Task: estimate the PBEsol result for a NiAs-type nickel bismuthide(10-10) slab in P63/mmc (7.1 Å thick layer).
Answer: density of states within about 0.2 eV of the Fermi level 0.926 states/eV per atom

Q: What does PW91 give for a Mo2WTa(110) slab in Fm-3m (6.8 Å thick layer)?
A: The density of states within about 0.2 eV of the Fermi level is 1.092 states/eV per atom.

Q: What does PBE give for a ZrCrN2(110) slab in P4/mmm (8.8 Å thick layer)?
A: The density of states within about 0.2 eV of the Fermi level is 0.331 states/eV per atom, the spin polarisation near the Fermi level is 31.99 % and the largest spin moment on one atom is 2.799 μB.

Task: estimate the LDA result for the (010) surface of TaMo in Cmmm (7.0 Å film).
Answer: density of states within about 0.2 eV of the Fermi level 1.030 states/eV per atom

Q: What does PBEsol give for a SnPb(001) slab in Pmma (13.4 Å thick layer)?
A: The density of states within about 0.2 eV of the Fermi level is 0.712 states/eV per atom.

Task: estimate the AM05 result for Al4AgCo in R-3m.
Answer: density of states within about 0.2 eV of the Fermi level 0.501 states/eV per atom

Q: What does PBEsol give for Mo3Nb2 in C2/m?
A: The density of states within about 0.2 eV of the Fermi level is 0.539 states/eV per atom.

Q: What does r2SCAN+SOC give for an In2Au4Rb(101) slab in I4/mcm (9.1 Å thick layer)?
A: The density of states within about 0.2 eV of the Fermi level is 0.356 states/eV per atom.

Task: estimate the LDA result for a Cu4Ni(100) slab in C2/m (7.1 Å thick layer).
Answer: density of states within about 0.2 eV of the Fermi level 0.513 states/eV per atom

Q: What does r2SCAN give for a barium disilicide(11-20) slab in P6/mmm (4.1 Å thick layer)?
A: The density of states within about 0.2 eV of the Fermi level is 0.352 states/eV per atom.

Task: estimate the r2SCAN result for a PtCoGeSi(010) slab in Pmc21 (12.1 Å thick layer).
Answer: density of states within about 0.2 eV of the Fermi level 0.323 states/eV per atom

Task: estimate the PBE result for the (111) surface of L12 ScPd3 in Pm-3m (4.6 Å film).
Answer: density of states within about 0.2 eV of the Fermi level 0.622 states/eV per atom